Computed values

NaInCl<sub>2</sub>F<sub>2</sub> (P2/c, no. 13) was studied in r2SCAN+rVV10, where its compression modulus equals 36 GPa. Ca<sub>2</sub>MgGe<sub>2</sub> (P4/mbm, no. 127) was studied in DFT-PBE, where its compression modulus equals 46 GPa. Within DFT-PBE, hexagonal palladium silicide is found to have a compression modulus of 178 GPa. Within DFT (r2SCAN), LaLu<sub>3</sub>IrAu<sub>3</sub> (Pm, no. 6) is found to have a compression modulus of 93 GPa. Within DFT (r2SCAN), GdZr<sub>4</sub>N<sub>5</sub> (P4/nmm, no. 129) is found to have a compression modulus of 230 GPa. Within DFT (r2SCAN), TaNbCo2B4 (Pmc21) is found to have a compression modulus of 305 GPa. Ca<sub>2</sub>Pd<sub>2</sub>Ge (Fdd2, no. 43) was studied in DFT (r2SCAN), where its compression modulus equals 66 GPa. KMoO2(AsO4) (P-1) was studied in r2SCAN+rVV10, where its compression modulus equals 43 GPa. La<sub>4</sub>Au<sub>3</sub>Zn<sub>4</sub>Si<sub>3</sub> (Amm2, no. 38) was studied in DFT (r2SCAN), where its compression modulus equals 88 GPa. Within DFT (r2SCAN), YNiAlSi (Cmc2<sub>1</sub>, no. 36) is found to have a compression modulus of 104 GPa. CsPt<sub>2</sub>Ga<sub>2</sub> (I4/mmm, no. 139) was studied in DFT (r2SCAN), where its compression modulus equals 20 GPa. Gd<sub>2</sub>ZnSb<sub>4</sub> (P-4m2, no. 115) was studied in DFT (r2SCAN), where its compression modulus equals 63 GPa. Within DFT (r2SCAN), NiBe<sub>8</sub> (I4/mmm, no. 139) is found to have a compression modulus of 139 GPa. Within DFT (r2SCAN), RbAgO2 (Cmcm) is found to have a compression modulus of 32 GPa. ThTaN<sub>3</sub> (Pnma, no. 62) was studied in r2SCAN+rVV10, where its compression modulus equals 262 GPa. TlCuS (Pnma, no. 62) was studied in r2SCAN+rVV10, where its compression modulus equals 27 GPa. Within DFT (r2SCAN), ScIn<sub>2</sub> (Cmmm, no. 65) is found to have a compression modulus of 68 GPa. PbOsCl<sub>6</sub> (R-3, no. 148) was studied in r2SCAN+rVV10, where its compression modulus equals 30 GPa. Within r2SCAN+rVV10, BaAg<sub>2</sub>Ge<sub>2</sub> (I4/mmm, no. 139) is found to have a compression modulus of 68 GPa. Within DFT (r2SCAN), CoNiP<sub>4</sub> (P2<sub>1</sub>/c, no. 14) is found to have a compression modulus of 158 GPa. PbIr2S4 (Fd-3m) was studied in DFT (r2SCAN), where its compression modulus equals 109 GPa. Eu4BiSbO (I4mm) was studied in r2SCAN+rVV10, where its compression modulus equals 46 GPa. PrFe<sub>2</sub>Si<sub>2</sub> (I4/mmm, no. 139) was studied in DFT-PBE, where its compression modulus equals 123 GPa. ScSiB (P63/mmc) (no spin) was studied in DFT (r2SCAN), where its compression modulus equals 145 GPa. Within r2SCAN+rVV10, half-Heusler LiAlSi is found to have a compression modulus of 68 GPa. Within DFT (r2SCAN), RbIn<sub>2</sub>SbO<sub>6</sub> (R-3, no. 148) is found to have a compression modulus of 53 GPa. PdAg2Ga6 (P-3m1) was studied in DFT (r2SCAN), where its compression modulus equals 73 GPa. Within r2SCAN+rVV10, Al<sub>2</sub>TiSnO<sub>6</sub> (P-3, no. 147) is found to have a compression modulus of 70 GPa. Sm<sub>3</sub>B<sub>2</sub>N<sub>4</sub> (Immm, no. 71) was studied in DFT-PBE, where its compression modulus equals 154 GPa. Within DFT-PBE, ZrTaIr<sub>2</sub> (Cmcm, no. 63) is found to have a compression modulus of 213 GPa. LaCrN<sub>2</sub> (P4/mmm, no. 123) was studied in DFT-PBE, where its compression modulus equals 182 GPa. delta-Ni<sub>2</sub>Al<sub>3</sub> was studied in DFT (r2SCAN), where its compression modulus equals 146 GPa.